First-principles data

[DFT-r2SCAN] ScMgGaSn (Pmmm): number of electrons in occupied 3d states per Sc atom = 2.1, Sc 3d-band center vs. E_F (occupied states) = -1.94 eV, number of electrons in occupied 4s states per Ga atom = 1.4, Ga 4s-band center vs. E_F (occupied states) = -6.27 eV, number of electrons in occupied 4p states per Ga atom = 2.5, Ga 4p-band center vs. E_F (occupied states) = -3.08 eV